Simulation summary

gas-phase reaction Ti(N(CH3)2)2Cl2 → TiH(N(CH3)2)Cl2 + CH3NCH2
functional: transition-state theory on ωB97M-V//PBE0-D3(BJ) with Lindemann falloff
remark: this method missed its lab check on main-group rates; the saddle lies below the separated products
lg(k/s⁻¹) at 300 °C in 100 Pa of N<sub>2</sub>: -5.5